the gas-phase reaction Cu(nacnac)(C2H4) → Cu(nacnac) + C2H4, nacnac: N,N'-dimethyl-2,4-pentanediiminato by PBE0-D3(BJ) (remark: this method missed its lab check) → bond dissociation enthalpy at 298 K 139.2 kJ mol⁻¹, reaction entropy change at 298 K, 1 bar 167 J/(mol K)
gas-phase reaction In(OiPr) → In + OiPr by ωB97M-V//PBE0-D3(BJ) (remark: not checked against measurements; spin-orbit coupling is treated only roughly) → bond dissociation enthalpy at 298 K 334.7 kJ mol⁻¹, ΔGr at 298 K and 1 bar 301 kJ mol⁻¹, ΔGr at 500 K and 1 bar 276 kJ mol⁻¹, ΔGr at 700 K and 1 bar 250 kJ mol⁻¹